{"compound": "SrMgAl", "space_group": "P4/nmm", "method": "PET-OMAD-S (machine-learned potential)", "K0 [GPa]": 31}
{"compound": "ZrMoS3Te", "space_group": "P3m1", "method": "HSE06+D3(BJ)", "K0 [GPa]": 64}
{"compound": "CaMgZn2Ga", "space_group": "I-4m2", "method": "PET-MAD-S 1.6 (machine-learned potential)", "K0 [GPa]": 54}
{"compound": "YScCTe", "space_group": "P-3m1", "method": "PET-MAD-S 1.6 (machine-learned potential)", "K0 [GPa]": 90}
{"compound": "BaCuBiTe3", "space_group": "P21/m", "method": "PET-OMat-S (machine-learned potential)", "K0 [GPa]": 28}
{"compound": "Pb3Cd2SeTe4", "space_group": "R-3m", "method": "PBEsol", "K0 [GPa]": 51}
{"compound": "YCu3P", "space_group": "I4mm", "method": "PBEsol", "K0 [GPa]": 130}
{"compound": "Sn3Ge3SeS3Te2", "space_group": "Cm", "method": "PET-OMAD-S (machine-learned potential)", "K0 [GPa]": 38}
{"compound": "SrThF6", "space_group": "Fm-3m", "method": "PBEsol", "K0 [GPa]": 47}
{"compound": "Al5NP4", "space_group": "I-4", "method": "GFN1-xTB (tight binding)", "K0 [GPa]": 73}
{"compound": "Cs2Au2ZnHgTe4", "space_group": "C222", "method": "PBEsol", "K0 [GPa]": 17}
{"compound": "HfZrGa", "space_group": "P4/nmm", "method": "MACE-MPA-0 (machine-learned potential)", "K0 [GPa]": 88}
{"compound": "Ba2Mg3Si", "space_group": "R-3m", "method": "PBEsol", "K0 [GPa]": 32}
{"compound": "TaNiCuAl", "space_group": "F-43m", "method": "EAM (force field)", "K0 [GPa]": 117}
{"compound": "WGe3O8", "space_group": "Immm", "method": "PBEsol", "K0 [GPa]": 198}
{"compound": "Nb3TiC2Sn2", "space_group": "P3m1", "method": "PET-OMAD-S (machine-learned potential)", "K0 [GPa]": 149}
{"compound": "Zr2VFe3", "space_group": "R-3m", "method": "MACE-MPA-0 (machine-learned potential)", "K0 [GPa]": 166}
{"compound": "Mg2SCl2", "space_group": "R-3m", "method": "PET-OMat-S+D3(BJ) (machine-learned potential)", "K0 [GPa]": 35}
{"compound": "Ti3InN", "space_group": "Pmmm", "method": "PET-OMAD-S (machine-learned potential)", "K0 [GPa]": 124}
{"compound": "NiS", "space_group": "F-43m", "method": "PBEsol", "K0 [GPa]": 125, "observed": "NiS (phase not stated): bulk modulus = 156 GPa"}
{"compound": "Y3Hg2Ga", "space_group": "P4/mmm", "method": "HSE06", "K0 [GPa]": 69}
{"compound": "Mg4PtAgGe2", "space_group": "P-6m2", "method": "PET-OMat-S (machine-learned potential)", "K0 [GPa]": 69}
{"compound": "W2RuPt", "space_group": "P4/mmm", "method": "PET-OMAD-S (machine-learned potential)", "K0 [GPa]": 305}
{"compound": "CuInSTe", "space_group": "I212121", "method": "PBEsol", "K0 [GPa]": 61}
{"compound": "Mg2ZnAl6", "space_group": "C2/m", "method": "PBEsol", "K0 [GPa]": 65}
{"compound": "Sr2CaAl", "space_group": "P4mm", "method": "HISS", "K0 [GPa]": 19}
{"compound": "V2Pd3", "space_group": "I4/mmm", "method": "PET-OMat-S (machine-learned potential)", "K0 [GPa]": 177}
{"compound": "Ta2TiVSi4", "space_group": "Pmm2", "method": "PBEsol", "K0 [GPa]": 178}
{"compound": "ordered Ba0.25Sr0.75S", "space_group": "Cmmm", "method": "PET-OMAD-S+D3(BJ) (machine-learned potential)", "K0 [GPa]": 55}
{"compound": "W4TiN5", "space_group": "P-6m2", "method": "PBEsol", "K0 [GPa]": 379}
{"compound": "In2B3As4Sb", "space_group": "Cm", "method": "MACE-MPA-0 (machine-learned potential)", "K0 [GPa]": 66}
{"compound": "Mg2Cd2S3Se", "space_group": "Cm", "method": "PET-OMAD-S (machine-learned potential)", "K0 [GPa]": 55}